We ran HSE06+D3(BJ) on Al2Se2S [Cm] (remark: doubtful) and found that its hole conductivity effective mass (directional harmonic mean) is 0.555 m₀.

We ran r²SCAN+rVV10 on In2TiH6 [C2/m] and found that its mean density of states in a window of roughly ±0.2 eV centred on E_F is 0.273 states/eV per atom.

When Zn2Ba [P6/mmm] is calculated with PBEsol, the c-axis resistivity–mean free path product is 13.32 10⁻¹⁶ Ω m².

We ran PBEsol on NbKO2 [R3m] and found that its computed min. direct gap is 1.591 eV.

When NbYO4 [I4_1/amd] is calculated with r2SCAN, the min. optical phonon freq. at Γ (imag. as negative) is 87.25 cm-1, the lattice thermal conductivity at 300 K, averaged over x, y and z is 3.576 W m-1 K-1, the κ_lat ⊥ c at 300 K is 3.464 W m-1 K-1, the c-axis component of the lattice thermal conductivity tensor at 300 K is 3.801 W m-1 K-1 and the lattice thermal conductivity (κ_xx + κ_yy + κ_zz)/3 at 300 K with one isotope per element is 3.578 W m-1 K-1.

When Cd2Zn3Se4Te [R3m] is calculated with r2SCAN, the volume is 26 Å^3/atom.

When IrScSi [P-62m] is calculated with r2SCAN, the volume is 16 Å^3/atom.

We ran r2SCAN on Ni8CrV [P4/m] (+1.2% biaxial strain in the (001) plane) and found that its mean density of states in a window of roughly ±0.2 eV centred on E_F is 1.204 states/eV per atom, its strain-induced change in total energy is 2.283 meV per atom and its average of the two in-plane principal stresses (tension taken as positive) is 2.871 GPa.

We ran r²SCAN+SOC on Mo2MgO4 [Fd-3m] (at 9 GPa) and found that its volume is 11 Å^3/atom.

We ran PET-OMAD-S (machine-learned potential) on AlMo3CN [P-3m1] (remark: doubtful: it relaxed to a cell whose proportions differ from the given one's by over 8%) and found that its min. optical phonon freq. at Γ (imag. as negative) is 55.73 cm-1.

When Ir10VTa [C2/m] is calculated with HSE06, the volume is 14 Å^3/atom.

When HPbOI [C2/m] is calculated with r²SCAN+rVV10, the lattice parameter a is 12.10 Å, the cell length b is 4.190 Å, the cell length c is 7.836 Å, the crystallographic density D_x is 6.799 g/cm^3, the average nearest-neighbor distance is 1.838 Å and the angle β between the conventional lattice vectors a and c is 120.3 degrees. When HPbOI (orthorhombic) is measured, the density is 6.83 g/cm³ (293 K).